DFT results

Q: What does HSE06 give for a Ca substitutional on Hf paired with a C substitutional on O in baddeleyite-type HfO2 (most stable geometry for each charge state) (remark: the pair may not be bound; not checked against measurements)?
A: The trace of the relaxation volume tensor for q = -3, EF at the VBM is 16.1 Å3 and the relaxation volume ΔV_rel of the -3 charge state, Fermi energy at the conduction band edge is 15.9 Å3.

Q: What does HSE06 give for Hf on Ge's site next to interstitial H in alpha-quartz GeO2 (P3121) (in its lowest form at each charge) (remark: not checked against measurements)?
A: The trace of the relaxation volume tensor for q = +1, EF at the VBM is 13.3 Å3, the relaxation volume ΔV_rel of the +1 charge state, Fermi energy at the conduction band edge is 22.2 Å3, the sensitivity of the defect formation energy to biaxial tensile strain in the (001) plane, charge state +1, electron chemical potential at the VBM is -42 meV/%, the strain sensitivity of the defect formation energy under [100] uniaxial tensile stress, signed minimum over orientations (q = +1, Fermi level at VBM) is -42 meV/% and the strain coefficient of the formation energy (tension positive) for uniaxial loading along [100] with free lateral relaxation, most positive over orientations, charge +1, Fermi level at EV is 11 meV/%.